Simulation summary

Task: estimate the r2SCAN result for LaRu2Al10 (Cmcm, no. 63).
Answer: absorption cross section per unit volume of a small sphere in water from 400 to 700 nm 9.5 μm²/μm³ and absorption cross section per unit volume of a small sphere in water from 700 to 1350 nm 3.1 μm²/μm³

Q: What does r2SCAN give for TiPdCu2 (Pmmn, no. 59)?
A: The absorption cross section per unit volume of a small sphere in water from 400 to 700 nm is 12 μm²/μm³ and the absorption cross section per unit volume of a small sphere in water from 700 to 1350 nm is 4.1 μm²/μm³.

Q: What does r2SCAN give for YPdCuSn2 (I-4m2, no. 119)?
A: The absorption cross section per unit volume of a small sphere in water from 400 to 700 nm is 19 μm²/μm³ and the absorption cross section per unit volume of a small sphere in water from 700 to 1350 nm is 7.4 μm²/μm³.

Q: What does r2SCAN give for YPdZn4 (Cmcm, no. 63)?
A: The absorption cross section per unit volume of a small sphere in water from 400 to 700 nm is 22 μm²/μm³ and the absorption cross section per unit volume of a small sphere in water from 700 to 1350 nm is 3.0 μm²/μm³.